GAM gives the (10-10) surface of SrCa2Te3 (P-3m1) (11.8 Å film) (remark: doubtful: it includes the strain energy of another functional's geometry) a surface energy of 0.77 J/m2.
DFT (LDA) predicts that In substituting for Hg (site 3 of 4) in MgHg4Te5 (Cm) (1 in 12) (remark: doubtful: it includes the strain energy of another functional's geometry) has a substitution energy of -0.24 eV.
hybrid DFT (HSE06) gives the (010) surface plane of Mo4W3Ta (Immm, orthorhombic) (6.7 Å thick film) a work function of 4.83 eV.
DFT (r2SCAN) predicts that the (11-20) surface plane of PtRhLa2P2 (P-6m2, hexagonal) (8.3 Å thick film) has a density of states within about 0.2 eV of the Fermi level of 0.539 states/eV per atom.
TASK predicts that a neutral Rb vacancy (site 2 of 2) in Rb2KTlBr4 (P2/m) (32-atom cell) has a net spin moment of the cell of 1 μB and a largest spin moment on one atom of 0.057 μB.
DFT-PBEsol gives Sb4CuNiC2S4 (Cm) a density of 5.753 g/cm³, a mean distance to the nearest neighbour of 2.269 Å, a lattice constant a of 21.00 Å, a lattice constant b of 3.563 Å, a lattice constant c of 6.136 Å and a β of the conventional cell of 106.7 °.
DFT (r2SCAN) gives an O dopant on a N site (next to 2 Hf and 4 Ti) in ordered Hf0.75Ti0.25N (P4/mmm, tetragonal) (1 out of 16) a density of states within about 0.4 eV of the Fermi level of 0.351 states/eV per atom.
optB88-vdW predicts that the (100) surface of SrO2 (Immm) (10.5 Å film) has a calculated band gap of 1.80 eV.
MACE-MPA-0 (machine-learned potential) gives ordered In0.6Ga0.4P0.4As0.6 (Cm, monoclinic) a formation energy of -0.28 eV/atom.
LAK predicts that HfSrB2C2 (P-3m1, trigonal) has a density of states within about 0.4 eV of the Fermi level of 0.177 states/eV per atom.
hybrid DFT (HSE06) predicts that the (101) surface plane of Ga4CuY5 (P4/mmm, tetragonal) (3.4 Å thick film) has a density of states within about 0.2 eV of the Fermi level of 0.838 states/eV per atom.
vdW-DF-C09 predicts that the (100) surface plane of Pb3SSe2 (P2_1/m, monoclinic) (14.8 Å thick film) has a surface energy of 0.67 J/m2.
hybrid DFT (HSE06) gives the (100) surface plane of PdKH (Cmcm, orthorhombic) (8.2 Å thick film) an ionization potential of 3.88 eV.
BEEF-vdW gives Ni3PtSr2Sb4 (P-4m2, tetragonal) a density of states within about 0.4 eV of the Fermi level of 0.562 states/eV per atom.
TPSS gives PtCaAs (P-6m2, hexagonal) a density of states within about 0.4 eV of the Fermi level of 0.432 states/eV per atom.
hybrid DFT (HSE06) gives the (110) surface plane of RhCr (P4/mmm, tetragonal) (11.1 Å thick film) a work function of 4.48 eV.